Computed values

Compound, Symmetry, System, Method, Remark, Result
CdBr2, P63mc, -, r²SCAN and r²SCAN+rVV10, signs depend on the cell's orientation, electrooptic constant r33 0.25 pm/V; electrooptic constant r51 0.24 pm/V; electrooptic constant r13 0.16 pm/V
BiO4Y, C2/c, temperature: 600 K, r2SCAN, -, lattice component of thermal conductivity (κ_l) 2.2 W/(m K); isotopically pure lattice thermal conductivity 2.2 W/(m K); lattice contribution to the thermal conductivity with 100 nm grains 1.9 W/(m K); lattice contribution to the thermal diffusivity 0.76 mm²/s; isochoric volumetric heat capacity 2.95 MJ/(m³ K); heat-capacity-weighted phonon–phonon linewidth in per cent of frequency 5.7
As3S6Sc, P21/m, -, r²SCAN + spin-orbit coupling, "The undoped crystal's own electrons and holes change the coefficient by 10 μV/K or more up to 10¹⁸ per cm³ at 600 K and up to 10¹⁹ at 900 K, and the second set's often at heavier doping and lower temperature too. Those values, of which some even have their sign reversed, hang on the gap, and on giving electrons and holes the same relaxation time. r2SCAN usually makes a gap too narrow. HSE06 gives these bands a gap of 1.25 eV", thermopower of the undoped material at 600 K assuming DOS-proportional scattering -486 μV K⁻¹; thermopower of the undoped material at 900 K assuming DOS-proportional scattering -312 μV K⁻¹
Ba5Br2O9Ru2, P63/mmc, temperature: 600 K, r2SCAN, -, κ_L along a 0.89 W/(m K); lattice contribution to the b-axis thermal conductivity 0.89 W/(m K); κ_L along c 0.47 W/(m K)
In4Se3, Pnnm, -, HSE06 + spin-orbit coupling, -, undoped Seebeck coefficient at 300 K -241 μV K⁻¹; undoped Seebeck coefficient at 600 K -163 μV K⁻¹; undoped Seebeck coefficient at 900 K -188 μV K⁻¹
AlCuYb, P-62m, -, r2SCAN, -, plasma energy ħω_p along a 3.2 eV; c-axis plasma frequency 4.2 eV
AuF2 (gold difluoride), Cmce, temperature: 300 K, r²SCAN+rVV10, -, median mean free path Λ of thermal energy carriers 7.4 nm; median heat-carrier speed 1.8 km/s; median τ_ph (heat carriers) 4.3 ps
SrAg2O2, I41/amd, -, r²SCAN + spin-orbit coupling, -, n_i at 900 K 4.3e+15 cm^-3
Hg4TeSeS2, I-42m, holes, r²SCAN + spin-orbit coupling, "The undoped crystal's own electrons and holes change the coefficient by 10 μV/K or more up to 10¹⁹ per cm³ at 300 K, up to 10²⁰ at 600 K and up to 10²⁰ at 900 K, and the second set's often at heavier doping and lower temperature too. Those values, of which some even have their sign reversed, hang on the gap, and on giving electrons and holes the same relaxation time. r2SCAN usually makes a gap too narrow", maximum S²σ/τ at 300 K 8.6 ×10¹⁰ W/(m K² s); maximum S²σ/τ at 600 K 29 ×10¹⁰ W/(m K² s); maximum S²σ/τ at 900 K 53 ×10¹⁰ W/(m K² s)
LaSnZn, P63/mmc, -, r2SCAN, -, "resistivity temperature coefficient α at 300 K 0.35 % per K; specific electrical resistance at 77 K 11 uOhm cm; electrical resistivity ρ at 300 K of a 8 nm wire oriented along the most favourable of the three axes 110 uOhm cm; current-weighted MFP at 300 K 16 nm; transport relaxation time τ_tr (Drude model, 300 K) 36 fs; electronic part of the thermal conductivity at 300 K derived from the electrical resistivity via the W–F law 13 W/(m K)"
AgIn3P2Te2, P-4m2, -, r²SCAN+rVV10, without LO-TO splitting, maximum zone-center phonon frequency (no LO-TO splitting) 310 1/cm
Ba2(CO3)F2, Pbcn, -, r2SCAN, -, "O rms displacement from equilibrium along a, ⟨u_a²⟩^(1/2), at 298 K 0.118 Å; b-axis RMS displacement of O at 298 K 0.102 Å; square root of the c-axis mean-square displacement (MSD) of O at 298 K 0.149 Å; F rms displacement from equilibrium along a, ⟨u_a²⟩^(1/2), at 298 K 0.110 Å; b-axis RMS displacement of F at 298 K 0.114 Å; square root of the c-axis mean-square displacement (MSD) of F at 298 K 0.125 Å"